LuMo2Si2 (I4/mmm, no. 139) | r²SCAN | E_form -0.48 eV/atom